- (101) face of alpha-cristobalite SiO2 carrying 4.9 hydroxyls per square nanometre as single silanols, O atom (in C13H17HfO4; bonded to 2 O) of the adsorbed product of the step O-Hf(MeCp)2(OMe)* + O3 → O-Hf(MeCp)(OMe)(MeCpO3)* (earlier: Hf(MeCp)2Me(OMe) binds at O-H and loses Me as CH4), coverage 0.61 per nm²: r²SCAN+rVV10 (remark: the product may have lower forms) shortest O-O bond distance 1.44 angstrom, largest bond length d(O–O) 1.45 angstrom, height h above the top non-H atom of the adsorbate-free slab 2.1 angstrom